Calculated properties

ωB97M-V/SMD//B3LYP-D4 with no outer waters run on [Ta(H₃SiO₄)(OH)₄(H₂O)] dissolved in water, distorted octahedral, singlet, ligand bound by 1 O, protonated at O ×3; ligand, in any protonation state: silicate finished: Wiberg bond order from Ta to the ligand's O = 0.74, lowest Wiberg bond order from Ta to hydroxide = 0.73, highest Wiberg bond order from Ta to hydroxide = 0.95, Wiberg bond order from Ta to water = 0.27
r2SCAN+rVV10 run on H-terminated Si(001)-(2×1) except at the reaction site, reaction SiCl3* + H* → SiCl2* + HCl(g) (elimination from an adsorbed fragment; the group's Cl leaves with the other site's H) at neighbouring atoms of two dimers in one row (Si-SiCl3 and Si-H), 2.36 nm² supercell (remark: not checked against measurements) finished: reaction energy (to the separated products, at the best site found) = 2.11 eV
PBEsol ΔSCF on r2SCAN+rVV10 geometries run on uncovered (0001) face of ruthenium, C atom (in C4H10NSi; bonded to 2 H and C, and to 2 Ru of the surface) of reacted SiH3(NEt2) (split into C4H10NSi (on Ru) and 3 × H (on Ru)), 0.99 nm⁻² coverage (remark: its lab check passed, but had no case like this; other products may be lower) finished: core-level C 1s binding energy (from the Fermi level, calibrated to one measured line) = 284.15 eV
LAK on r2SCAN geometries run on indium zinc oxide (amorphous, 1 In per 1 Zn), In atom (bonded to 5 O at 2.05 to 2.17 Å), defect-free, melt-quenched sample 2 (remark: such values missed their lab check, which had only other elements; a learned potential made the glass) finished: quadrupole coupling C_Q of ¹¹⁵In = 174 MHz
RPBE run on body-centered cubic tantalum, substitutional Sc dopant (remark: the same calculation in PBEsol missed its lab check) finished: relaxation volume = 3.8 Å³, slope of the formation energy with tensile biaxial strain in the (110) plane = -44 meV/%, slope of the formation energy with tensile strain under uniaxial stress along [100] = -11 meV/%
harmonic transition-state theory on rev-vdW-DF2 run on the reaction CH3OH* → CH3* + OH* on Ru/Si-terminated CsCl-type RuSi(110) (remark: this method missed its lab check on barriers) finished: log10 of the forward rate constant in s⁻¹ (200 °C) = -0.1, log10 of the forward rate constant in s⁻¹ (300 °C) = 2.5, log10 of the forward rate constant in s⁻¹ (400 °C) = 4.3, log10 of the backward rate constant in s⁻¹ (300 °C, per site at unit coverages) = -2.1, log10 of the reaction probability per collision from the gas (300 °C) = -8.9
ωB97X-D3(BJ) run on gaseous Co(SiH3)(CO)2 (remark: a ground state's spin is unsure) finished: dipole moment = 4.18 D
rev-vdW-DF2 run on Al(CH₃)(ads) on CoAl(110) with Al/Co termination finished: shortest bond from adsorbate Al to surface Co = 2.37 Å, shortest bond from adsorbate Al to surface Al = 2.78 Å, Al-C bond length within the adsorbate = 1.96 Å, C-H bond length within the adsorbate = 1.10 Å
LAK run on ScRu₃C [No. 221], DFT-r2SCAN optimised crystal structure finished: ballistic conductance per area (across the (001) plane) = 0.565 ×10¹⁵ S/m², ballistic conductance per area (across the (110) plane) = 0.512 ×10¹⁵ S/m², ballistic conductance per area (across the (111) plane) = 0.514 ×10¹⁵ S/m²
transition-state theory on r2SCAN+rVV10 run on clean (110) facet of Mo, bis(ethylcyclopentadienyl)ruthenium adsorbed on a full inhibitor layer of aniline (bound by aniline → C6H6N* + ½ H2; 2.6 per nm²), less one molecule per cell,, surface cell area 1.54 nm² (remark: not checked against measurements; with estimated vibrations) finished: Arrhenius activation energy of molecular desorption (250 °C) = 1.25 eV, log10 of the prefactor of molecular desorption in s⁻¹ (250 °C) = 18.4, log10 of the rate constant of molecular desorption in s⁻¹ (150 °C) = 3.5, log10 of the rate constant of molecular desorption in s⁻¹ (250 °C) = 6.4, log10 of the rate constant of molecular desorption in s⁻¹ (350 °C) = 8.3
binary-encounter-Bethe (BEB) theory on Hartree-Fock orbitals with an ωB97M-V threshold run on gaseous SiCl2Br2, name: dibromodichlorosilane (remark: not checked against measurements) finished: peak total electron-impact ionization cross section = 15.7 Å², electron energy at the peak of the ionization cross section = 68 eV
HSE06 on r2SCAN geometries run on amorphous InGaZnO4 of low density (5.53 g/cm³), O atom (bonded to 3 In and 1 Zn at 2.15 to 2.29 Å), defect-free, quenched sample 1 (remark: such values missed their lab check; a learned potential made the glass) finished: quadrupole coupling C_Q of ¹⁷O = -1.38 MHz
transition-state theory on HSE06-D3(BJ)//r2SCAN+rVV10 with a ωB97M-V cluster correction run on amorphous SiO₂ with 4.1 × 10¹⁴ F atoms/cm², etch step (*O)SiF3 + H2O(g) → *OH + SiF3(OH)(g) (H2O breaking the last Si-O back bond; once the site has reacted with 1 HF), at the Si atom initially coordinated to three F at 1.56, 1.57 and 1.57 Å and one O at 1.61 Å, breaking the 1.61 Å bond, 1.45 nm² supercell (remark: r2SCAN+rVV10 missed its lab check on barriers; one patch of a glass that a learned potential made; one site of one small amorphous model; the surface is metastable, as it has a lower form) finished: log10 of the rate of crossing the barrier in s⁻¹ (from the gas at 1 Torr, per free site, 25 °C) = -9.5, log10 of the rate of crossing the barrier in s⁻¹ (from the gas at 1 Torr, per free site, 250 °C) = -4.6, log10 of the rate of crossing the barrier in s⁻¹ (from the gas at 1 Torr, per free site, 600 °C) = -1.8, log10 of the rate constant of crossing the barrier in s⁻¹ (from the adsorbed state, 25 °C) = -3.4, log10 of the rate constant of crossing the barrier in s⁻¹ (from the adsorbed state, 250 °C) = 3.2
r2SCAN+rVV10 run on vacuum-separated HfO₂ (001) slab containing 6 cation planes and constructed from the non-centrosymmetric orthorhombic structure (space group Pca2_1), polar axis along c, under +3% biaxial strain, 1 OH⁻ adsorbed on the positive surface and 1 H⁺ on the negative surface per 28 Å² cell (remark: not checked against measurements) finished: polar displacement in the film's middle as a share of the bulk's (along the bulk's direction) = 123 %, polar displacement of the cations relative to the anions in the film's middle (in-plane magnitude) = 0.014 Å, polar displacement of the cations relative to the anions in the film's middle (toward the positive face) = 0.313 Å
r2SCAN + a Boltzmann size-effect model run on C49 TiSi2 [Cmcm], (010) top surface, current in that plane and perpendicular to [100], single crystal with fully diffuse surfaces (remark: not checked against measurements; its bulk resistivity comes from a calculation that missed its lab check) finished: thin-film resistivity at 295 K (5 nm thick) = 24.6 μΩ cm, thin-film resistivity at 295 K (10 nm thick) = 18.9 μΩ cm, thin-film resistivity at 295 K (20 nm thick) = 15.8 μΩ cm
DFT (PBEsol) run on β-Si3N4(0001) with 6.0 NH2 and 6.0 NH per nm², band of the N-H stretch of hydrogen-bonded NH2 bonded to Hf and Si (one mode per cell) at the reacting site after the step N-H* + Hf(OMe)4 → N-Hf(OMe)3* + MeOH, 1.5 nm² cell (remark: not checked against measurements; the product may have lower forms) finished: infrared intensity (per cell, field normal to the surface) = 46 km/mol
rev-vdW-DF2 run on CH₂OH(ads) → CHOH(ads) + H(ads) on CoSi₂(110) with mixed Co/Si termination (remark: not checked against measurements) finished: reaction energy (each species adsorbed separately) = 0.29 eV
HSE06 hybrid DFT run on Si2N2O [Cmc21], O on N's site next to a vacancy of N, charge -1, spin 1/2, about C1 symmetry, nucleus: Si with 1 O at 1.68 Å, 2 N at 1.76 to 1.80 Å and 1 Si at 2.36 Å, 2.36 Å from the atom with the most spin finished: net spin on the atom (in its Voronoi cell) = 0.211 electrons, net s spin on the atom (in its PAW sphere) = 0.017 electrons, net p spin on the atom (in its PAW sphere) = 0.037 electrons, net d spin on the atom (in its PAW sphere) = 0.018 electrons
DFT (PBEsol) run on a (001) superlattice of rock-salt MgO and BeO, 7 and 1 cation planes in turn, stress-free, space group P21 (remark: not checked against measurements; functionals give different space groups) finished: lowest zone-center optical phonon (32-atom cell, no LO-TO splitting) = 100 cm-1, highest zone-center optical phonon (32-atom cell, no LO-TO splitting) = 860 cm-1
PBEsol ΔSCF on r2SCAN+rVV10 geometries run on clean NiSi(010) (Pnma setting, b the shortest axis), Cl atom (in CH3Cl2Si; bonded to Si, and to Ni of the surface) of reacted SiMeCl3 (split into CH3Cl2Si (on Ni and Si) and Cl (on Si)), 0.89 nm⁻² coverage (remark: its lab check passed, but had no case like this; the thin slab distorts; the surface is metastable, as it has a lower form; other products may be lower) finished: core-level Cl 2p3/2 binding energy (from the Fermi level, calibrated to one measured line) = 199.52 eV
ωB97M-V//ωB97X-D3(BJ) run on gas-phase dissociation AlBr3(NCMe)⁻ → AlBr3⁻ + MeCN, NCMe: acetonitrile (remark: not checked against measurements) finished: dissociation energy at 0 K = 1.06 eV
HSE06 on r2SCAN geometries run on amorphous In-Ga-Zn-O (In:Ga:Zn = 2:1:1), Ga atom (bonded to 4 O; 3.59 Å from the defect) at an O vacancy holding two H (charge 0; as two H on metals; the missing O was bonded to 2 Ga and 1 Zn; nearest metals Ga at 1.9 Å, Zn at 1.9 Å, Ga at 2.2 Å, Ga at 2.8 Å and In at 3.6 Å) (remark: such values missed their lab check; a learned potential made the glass; includes a lasting rearrangement of the glass; the sign means little, as η is near 1) finished: quadrupole coupling C_Q of ⁷¹Ga = 23.7 MHz
transition-state theory on optB88-vdW//r2SCAN+rVV10 run on clean (111) facet of Cu, reaction Ru(EtCp)2 → C14H17Ru* + H* (by C-H scission; Ru(EtCp)2 = bis(ethylcyclopentadienyl)ruthenium) at a full inhibitor layer of ethanol (bound by EtOH → C2H5O* + ½ H2; 4.7 per nm²), at a gas pressure of 10 Pa, in a 1.48 nm² simulation cell (remark: not checked against measurements; an unconfirmed saddle; assumes that the H is carried off; the inhibitors move aside, over an unknown barrier; with estimated vibrations) finished: log10 of the net rate per site in s⁻¹, ignoring competing reactions (150 °C) = -11.8, log10 of the net rate per site in s⁻¹, ignoring competing reactions (250 °C) = -9.7, log10 of the net rate per site in s⁻¹, ignoring competing reactions (350 °C) = -8.2
RPBE//rev-vdW-DF2 run on surface decomposition of SiBrN(CH₃)₂* to SiN(CH₃)₂* + Br* on the Si termination of NbSi₂(101̄2) (remark: not checked against measurements) finished: reaction energy (each species adsorbed separately) = -0.68 eV